First-principles data

* RhYB$_{4}$ in Cmmm, temperature: 1200: PET-MAD, by classical dynamics at 300 K linear thermal expansion coefficient at 300 K from molecular dynamics with a universal interatomic potential 8.7 10⁻⁶/K
* YB2C2 in Pbam, temperature: 1600: PET-MAD, by classical dynamics at 300 K linear thermal expansion coefficient at 300 K from molecular dynamics with a universal interatomic potential 5.3 10⁻⁶/K
* Ta$_{2}$InS$_{4}$ in Imm2, temperature: 1200: PET-MAD, by classical dynamics at 300 K linear thermal expansion coefficient at 300 K from molecular dynamics with a universal interatomic potential 20.0 10⁻⁶/K
* ordered W$_{0.8}$Mo$_{0.2}$ in I4/m, temperature: 1600: PET-MAD, by classical dynamics at 300 K linear thermal expansion coefficient at 300 K from molecular dynamics with a universal interatomic potential 6.6 10⁻⁶/K